First-principles data

[PET-OMat-S (machine-learned potential)] Ni5Co2 (Immm): Hill-averaged shear modulus G_H = 96.26 GPa, Young's modulus (Voigt–Reuss–Hill average) = 247.3 GPa, polycrystalline Poisson's ratio ν (Hill average) = 0.284, polycrystalline P-wave velocity = 5.939 km/s, transverse sound velocity v_t of the polycrystalline aggregate = 3.260 km/s, Debye temperature from elastic constants = 489.9 K
[optB88-vdW] Ge (P43212): Hill-averaged shear modulus G_H = 41.22 GPa, Young's modulus (Voigt–Reuss–Hill average) = 97.63 GPa, polycrystalline Poisson's ratio ν (Hill average) = 0.184, Vickers hardness (empirical model) = 6.224 GPa, polycrystalline P-wave velocity = 4.411 km/s, transverse sound velocity v_t of the polycrystalline aggregate = 2.744 km/s; vs expt.: Ge (Fd-3m): shear modulus = 54.5 GPa (isotropic aggregate from single-crystal elastic constants), Young's modulus = 130 GPa, Poisson's ratio = 0.273 (300 K), microindentation hardness = 800 kgf/mm² (single crystal), longitudinal speed of sound = 5.41 km/s; Ge (cubic, Fd-3m): transverse speed of sound = 3.2 km/s
[PET-MAD-S 1.6+D3(BJ) (machine-learned potential)] Sb2STe2 (P3m1): Hill-averaged shear modulus G_H = 20.55 GPa, Young's modulus (Voigt–Reuss–Hill average) = 51.45 GPa, C11 = 76.03 GPa, C12 = 22.60 GPa, C13 = 21.19 GPa, C33 = 41.86 GPa
[PET-OMat-S (machine-learned potential)] Pt2NCl (P-4m2): Hill-averaged shear modulus G_H = 23.65 GPa, Young's modulus (Voigt–Reuss–Hill average) = 66.60 GPa, C11 = 173.4 GPa, C12 = 61.23 GPa, C13 = 108.1 GPa, C33 = 224.1 GPa